PET-OMAD-S (machine-learned potential) gives ScInAl₂N₄ [R3̄m, rhombohedral] ((0001) plane strained biaxially by -3.6%) a volume of 9.5 Å³ per atom.

r²SCAN predicts that In₄Al₃P₆Sb [Cm, monoclinic] (under +3% shear between [001] and [010]) (remark: without LO-TO splitting) has a top optical phonon of 430 cm⁻¹.

vdW-DF-cx predicts that ZrTiW₂Si₂ [P4mm, tetragonal] (remark: doubtful: it includes the strain energy of another functional's geometry) has an energy of formation of -0.49 eV per atom.

HSE06 predicts that CsRb2Au3Br6 [C2/m] has a calculated band gap of 4.46 eV.

PBEsol gives In₃AlPAs₃ [Pmm2, orthorhombic] (at a pressure of 1 GPa) (remark: without LO-TO splitting) a top optical phonon of 387 cm⁻¹.

SevenNet-l3i5 (machine-learned potential) predicts that ScCuSnS₃ [P2₁/m, monoclinic] has a bulk modulus of 43 GPa.

PBEsol predicts that MoPt₄ [I4/m, tetragonal] ((001) plane strained biaxially by +0.5%) has a density of states within about 0.2 eV of the Fermi level of 0.907 states/eV per atom, an energy relative to the unstrained cell of 0.912 meV/atom and a mean in-plane stress, positive in tension of 1.963 GPa.

HSE06+D3(BJ) predicts that MgAcGeBr [R-3m] (at 0.5 GPa) has a calculated band gap of 1.33 eV.